Computed values

Q: What does mBJ give for MgInAlO4 (space group R3m, rhombohedral)?
A: The hole effective mass mh* harmonically averaged over directions is 3.024 m_e.

Q: What does WC give for Co2Ni2GeSi3 (space group Pm, monoclinic) (+0.8% (001) biaxial strain)?
A: The average volume per atom is 12.2 Å³ per atom.

Task: estimate the PBE+D3(BJ) result for Mo2S2SeTe (space group P3m1) (remark: without LO-TO splitting).
Answer: ω_max(Γ) 428 1/cm

Q: What does DFT (r2SCAN) give for high-temperature clinopyroxene LiCrSi2O6 (NM calculation)?
A: The ΔE vs. ferromagnetic start is 2622 meV per Cr atom.

Task: estimate the DFT (r2SCAN) result for SrLaNiO4 (space group Cmcm).
Answer: max. atomic spin moment ms 1.050 μ_B

Q: What does PET-OMAD-S+D3(BJ) (machine-learned potential) give for SrCaO2 (space group P-6m2) (+1% uniaxial strain along [1-100])?
A: The average volume per atom is 14.6 Å³ per atom.

Q: What does DFT-PBEsol give for ordered Hf0.5Zr0.5O2 (space group P4/mmm, tetragonal)?
A: The computed minimum direct band gap is 3.356 eV.

Q: What does DFT (LDA) give for KNaGeAs2 (space group Ima2, orthorhombic)?
A: The average volume per atom is 26.8 Å³ per atom.

Task: estimate the DFT (LDA) result for WReS3Se (space group P3m1, trigonal).
Answer: magnetic moment per atom 0.00 μB/atom

Task: estimate the SCAN result for WCo (space group P-6m2, hexagonal).
Answer: formation energy per atom 0.36 eV/atom

Q: What does rev-vdW-DF2 give for NiPSe3 (space group R3, rhombohedral) (-1.5% (0001) biaxial strain)?
A: The max. atomic spin moment ms is 0.887 μ_B, the E_strained − E_unstrained is 4.478 meV atom⁻¹ and the average in-plane normal stress (+ tensile, − compressive) is -2.283 GPa.

Task: estimate the MACE-MPA-0 (machine-learned potential) result for SnZnO2 (space group P4mm, tetragonal) (remark: doubtful: it includes the strain energy of another functional's geometry).
Answer: formation energy per atom -1.24 eV/atom

Q: What does DFT-PBEsol give for gamma′-Fe3PdN?
A: The density of electronic states g(E) within roughly 0.2 eV on either side of the Fermi level is 0.891 states/eV per atom, the degree of spin polarisation around EF is -57.58 %, the modulus of rigidity (Hill average) is 98.33 GPa, the aggregate Young's modulus Y (VRH) is 256.2 GPa, the single-crystal elastic constant C11 is 369.0 GPa and the single-crystal elastic constant C12 is 140.5 GPa.

Q: What does DFT-PBEsol give for PtNi3SiGe3 (space group Pm, monoclinic) (-2.4% biaxial strain parallel to (001), zero out-of-plane strain)?
A: The density of electronic states g(E) within roughly 0.2 eV on either side of the Fermi level is 0.309 states/eV per atom, the E_strained − E_unstrained is 20.49 meV atom⁻¹ and the average in-plane normal stress (+ tensile, − compressive) is -10.51 GPa.

Task: estimate the DFT-PBEsol result for Cs2NaInF6 (space group Fm-3m).
Answer: computed E_gap 5.57 eV

Q: What does DFT (LDA) give for Pb2ZnO3 (space group P4mm, tetragonal) (remark: doubtful: it includes the strain energy of another functional's geometry)?
A: The formation energy per atom is -1.25 eV/atom.

Task: estimate the DFT-PBEsol result for VTaMoC3 (space group P3m1).
Answer: average volume per atom 10.0 Å³ per atom

Task: estimate the PBE+D3(BJ) result for FeOCl-type ZrNBr (+0.8% (001) biaxial strain).
Answer: E_strained − E_unstrained 1.549 meV atom⁻¹ and average in-plane normal stress (+ tensile, − compressive) 1.505 GPa

Task: estimate the MACE-MPA-0 (machine-learned potential) result for TaNbCN (space group Cm).
Answer: average volume per atom 11.0 Å³ per atom

Task: estimate the SevenNet-0 (machine-learned potential) result for CuAl (space group Pm-3m, cubic).
Answer: formation energy per atom -0.19 eV/atom
When CuAl (C2/m) is measured, the formation enthalpy is -9.8 kcal/mol (298 K).

Q: What does PET-OMat-S (machine-learned potential) give for Ge2SiN4 (space group Pm, monoclinic)?
A: The formation energy per atom is -0.44 eV/atom.

Task: estimate the DFT-PBE result for PdNiAg2 (space group Pmmm, orthorhombic) (NM calculation).
Answer: average volume per atom 15.4 Å³ per atom

Task: estimate the SCAN result for ordered Cd0.2Mg0.8O (space group I-4m2, tetragonal) (-1.6% (001) biaxial strain).
Answer: E_strained − E_unstrained 1.946 meV atom⁻¹ and average in-plane normal stress (+ tensile, − compressive) -1.513 GPa

Q: What does vdW-DF2 give for ReMoO6 (space group P4mm, tetragonal)?
A: The frequency of the lowest Γ-point optical mode (negative values denote imaginary frequencies) is -40.34 1/cm.